DFT results

Calculations on an In atom (bonded to 5 O; to 6 O without the defect; 2.46 Å from the defect) at an O vacancy (charge +2; the missing O was bonded to 2 In and 1 Ga; nearest metals Ga at 2.4 Å, In at 2.5 Å, In at 2.5 Å, Ga at 3.0 Å and Zn at 3.1 Å) in amorphous-phase InGaZnO4 with r²SCAN (remark: such values missed their lab check, which had only other elements; a learned potential made the glass) yield a quadrupole coupling C_Q of ¹¹⁵In of 333 MHz and a field-gradient asymmetry η of 0.37.

Calculations on the reaction Ti(N(CH3)2)3Cp(g) + 3 Al(CH3)3(g) → Al3Ti(s) + 3 CH3NCH2(g) + 7 C2H4(g) + 7/2 H2(g) with ωB97M-V with measured sublimation enthalpies and rev-vdW-DF2's formation energy of the solid (remark: this method missed its lab check) yield a reaction enthalpy at 298 K of 8.00 eV.

With RPBE//rev-vdW-DF2, we obtain for NH2 adsorbed on Si-terminated TiSi(210) (axes b < c < a) (remark: the same calculation in rev-vdW-DF2 missed its lab check) a formation energy (against NH3(g) and H2(g)) of -0.27 eV.

Calculations on intact adsorbed imidazole on (2×2)-O/Ru(0001) (0.25 ML, hcp hollow) (surface coverage 0.99 nm⁻²) with r²SCAN on r²SCAN+rVV10 geometries yield a work function with the adsorbate of 3.43 eV.

With r²SCAN+rVV10, we obtain for GaEt3 adsorbed on bare NiSi(010), in the setting Pnma, whose b is the shortest axis (coverage 0.89 per nm², intact) (remark: not checked against measurements; partly dissociated, with a bond stretched by over 18%; the thin slab distorts; the surface is metastable, as it has a lower form; at best metastable, as a reacted form is lower in r2SCAN+rVV10) an adsorption energy (negative if bound) of -1.59 eV.

With a mean-field microkinetic model on rev-vdW-DF2 (worse than guessing on published processes), we obtain for the (MeCp)Ir(CHD)/CH3CH2I/H2 thermal ALD process for Ir on Ir(111) (doses: 10 Pa for 2 s then 100 Pa for 10 s then 100 Pa for 10 s, with 5 s purges, chd: 1,3-cyclohexadiene) (remark: this model missed its lab check; the model has no sink for the precursor's carbon, so any that stays limits growth; no growth of Ir, with solid C favoured; that may be false, as this functional puts deposition too far uphill; not yet steady) a net Ir growth per cycle (100 °C) of 0.013 atoms/nm².

With r²SCAN+rVV10, we obtain for SiH3(NiPr2) adsorbate on a clean TiSi2(001) substrate (C54 phase) (0.64 intact molecules per nm²) (remark: not checked against measurements; the thin slab distorts; the surface is metastable, as it has a lower form; a bond of the surface opens) an adsorption energy (negative if bound) of -1.54 eV.

Calculations on interstitial Fe in AlSb (F-43m) with DD-RSH-CAM (remark: a lower state may be missing; not converged with the cell's size; this method missed its lab check on levels) yield an emission width at 300 K (electron capture at charge +2) of 0.20 eV.

With CCSD(T)//ωB97X-D3(BJ), we obtain for the gas-phase dissociation ScH(OMe)2 → ScH(OMe) + OCH3 (remark: not checked against measurements) a bond dissociation energy at 0 K of 5.29 eV.

With LC-ωPBE-D3(BJ)/SMD//B3LYP-D4, we obtain for the aqueous reaction with reactants Br2 and In(OH)2(AsH2)(H2O) and products AsH2Br and InBr(OH)2(H2O) (pure water as a continuum only, non-dissociated solutes at 1 mol/L) (remark: checked against only a few measurements) a Gibbs energy of reaction at 25 °C of -211.1 kJ/mol.

Calculations on the gas-phase dissociation GeCpCl3⁻ → GeCl3⁻ + Cp with ωB97M-V//ωB97X-D3(BJ) (remark: not checked against measurements) yield a dissociation energy at 0 K of 0.12 eV.

Calculations on the gas-phase reaction SeH(NMe2) → Se + HNMe2 with r²SCAN-D4//PBE0-D3(BJ) (remark: not checked against measurements; the saddle lies below the separated products; the products need a change of spin) yield an activation enthalpy at 298 K (one step) of 127.1 kJ/mol.

With HSE06-D3(BJ)//r²SCAN+rVV10, we obtain for the reaction O-H* + MoO2Cl2 → O-MoO2Cl* + HCl (first ligand exchange) on GaN(0001), with OH on three in four of the top Ga atoms and H2O on the rest (in-plane supercell area 1.05 nm²) (remark: r2SCAN+rVV10 missed its lab check on barriers; a higher saddle may lie on the way; a lower path may exist; other bonds change too; the polar slab has an unscreened field) an activation barrier (from the adsorbed state) of 1.73 eV, a transition-state energy (relative to the separated reactants) of 0.38 eV, a reverse barrier (from the adsorbed products) of 1.14 eV and an overall barrier (largest rise from any state to a later one, desorption included) of 1.73 eV.

With LDA, we obtain for cubic (B1) Al0.75Sc0.25N with 12.5% Zn on the cation sublattice and 4.17% compensating vacancies on the N sublattice (zero pressure, one Al30Sc12Zn6N46 SQS) (remark: the same calculation in r2SCAN+rVV10 missed its lab check) an energy relative to the wurtzite phase of 24.2 meV per formula unit.

With LDA on r²SCAN+rVV10 geometries, we obtain for a shorted metal-insulator-metal capacitor with RuAl(110) electrodes and a wurtzite AlN(0001) dielectric (8 cation layers thick, CsCl-type RuAl strained to match the film, abrupt interfaces, single domain) (remark: not checked against measurements; the electrode is strained by up to 6.2%; an electrode reconstructed) an out-of-plane electric field in the film (negative if it opposes the polarization) of 1.6 MV/cm.

Calculations on an interstitial Mo atom inside a free-standing 2H-MoS2 monolayer at +4% biaxial strain with rev-vdW-DF2 (remark: not checked against measurements) yield a binding energy of the free neutral atom to the sheet (positive if bound) of 3.93 eV.